Calculated properties

harmonic transition-state theory on rev-vdW-DF2 predicts that the reaction Ta(NH2)(Cp)* + H* → Ta(NH2)* + CpH* on N-terminated ε-TaN(10-11) (remark: this method missed its lab check on barriers; the surface itself rearranges; a much lower path may exist; the path's real top is probably higher; only an estimate, as no saddle converged) has a log₁₀(k_1/s⁻¹), forward step, per site with θ = 1 for each adsorbed reactant, T = 200 °C of -22.8, a log₁₀(k_1/s⁻¹), forward step, per site with θ = 1 for each adsorbed reactant, T = 300 °C of -16.5, a log₁₀(k_1/s⁻¹), forward step, per site with θ = 1 for each adsorbed reactant, T = 400 °C of -12.0 and a log10 of the reverse rate constant in s⁻¹ at 300 °C, per site at unit coverages of -3.0. rev-vdW-DF2 predicts that the reaction Rh(CH2CHCH2)(CO)2* → Rh(CO)2* + CH2CHCH2* on Rh(211) precovered with 11.2 H per nm² (1.07 nm² cell) (remark: this method missed its lab check on clean surfaces' barriers) has an activation energy (E_a) relative to the adsorbed reactant state of 0.43 eV and an E_TS − E(gas-phase reactant) of -2.91 eV.